Calculated properties

1. TiCu$_2$Al [P4/mmm, No. 123]: EAM (force field) (remark: doubtful: it relaxed to a cell whose proportions differ from the given one's by over 8%; without LO-TO splitting) top zone-centre optical mode 277 cm-1
2. Ti2Nb2C3 [R-3m]: GGA-PBEsol (remark: without LO-TO splitting) top zone-centre optical mode 673 cm-1
3. TiVMo2N4 [P3m1]: PET-MAD-S 1.6 (machine-learned potential) (remark: without LO-TO splitting) top zone-centre optical mode 583 cm-1
4. Si$_3$As$_4$ [P$\bar{4}$3m, No. 215], -4.5% uniaxial strain along [111]: BLYP (remark: without LO-TO splitting) top zone-centre optical mode 405 cm-1
5. ReFe$_2$Si$_3$ [Cmmm, No. 65]: PET-OMat-S (machine-learned potential) (remark: without LO-TO splitting) top zone-centre optical mode 421 cm-1
6. MgSn$_2$Se$_2$Te [Fmm2, No. 42]: PET-OMat-S (machine-learned potential) (remark: without LO-TO splitting) top zone-centre optical mode 164 cm-1
7. ZrSnS$_2$Se$_2$ [P$\bar{3}$m1, No. 164]: PET-OMat-S+D3(BJ) (machine-learned potential) (remark: without LO-TO splitting) top zone-centre optical mode 332 cm-1
8. Ir$_3$Pb$_4$ [R$\bar{3}$m, No. 166]: MACE-MPA-0 (machine-learned potential) (remark: without LO-TO splitting) top zone-centre optical mode 128 cm-1
9. B$_3$N$_2$As [Fmm2, No. 42]: GFN1-xTB (tight binding) (remark: without LO-TO splitting) top zone-centre optical mode 1270 cm-1
10. SrMg$_2$As$_2$O$_8$ [R$\bar{3}$, No. 148]: SevenNet-0 (machine-learned potential) (remark: without LO-TO splitting) top zone-centre optical mode 869 cm-1
11. C18H10O2 [P21/c]: HSE06+D3(BJ) (remark: without LO-TO splitting) top zone-centre optical mode 3243 cm-1
12. Ti$_2$IrSi$_2$ [P4/mbm, No. 127]: GGA-PBEsol (remark: without LO-TO splitting) top zone-centre optical mode 485 cm-1